Computed values

With PBE0-D3(BJ)/SMD//B3LYP-D4, we obtain for the aqueous cleavage of the Si-Si bond of SiH(OSiH3)(SiH3)-SiH3 (a cluster model of silicon's native oxide) by acid hydrolysis with H3O⁺ (3 additional explicit H₂O, etchant at 1 mol L⁻¹, alternative pathway (associative) rather than the lowest found) (remark: this method missed its lab check; probably too high, as the hydronium must stay beside the bond) a free energy of activation ΔG_act (25 °C, max. rise from reactants or any prior minimum) of 171.5 kJ/mol.